With r²SCAN, we obtain for Ta2BN (#63) a shear modulus G of 197 GPa and a modulus of elasticity in tension of 492 GPa.